- one Cl atom on free-standing monolayer h-BN with a single N vacancy, the relaxed defect's two sides differ, and one is called the upper: transition-state theory on r²SCAN+rVV10 (remark: not checked against measurements; the atom probably desorbs more easily than it passes; assumes that the spin changes freely; rough, by a factor of ten or more; no tunnelling) log10 of the rate of crossing the barrier through the sheet in s⁻¹, from where it lands from above, 25 °C -76.4, log10 of the prefactor for crossing the barrier through the sheet in s⁻¹ (from where it lands from above, 25 °C) 11.9, log10 of the rate of crossing the barrier through the sheet in s⁻¹, from where it lands from above, 400 °C -27.1, log10 of the prefactor for crossing the barrier through the sheet in s⁻¹ (from where it lands from above, 400 °C) 11.9
- one O atom on free-standing graphene with a single C vacancy whose 3 rim atoms are replaced by N: transition-state theory on rev-vdW-DF2 on r²SCAN+rVV10 geometries (remark: not checked against measurements; bonds of the sheet break open; rough, by a factor of ten or more; no tunnelling) common logarithm of the rate per second of passage over the barrier through the sheet, from where it lands, at 25 °C -28.8, common logarithm of the rate per second of passage over the barrier through the sheet, from where it lands, at 400 °C -5.7